Calculated properties

[optB88-vdW//rev-vdW-DF2] elementary step NH3* → NH2* + H* on Mo(110) precovered with 1.7 cyclopentadienyl groups per nm², periodic surface cell of 1.75 square nanometres (remark: the same calculation in rev-vdW-DF2 missed its lab check on clean surfaces' barriers; the clean surface's cell may differ in width): transition-state energy relative to that on the clean surface, both referenced to the gas phase = 0.18 eV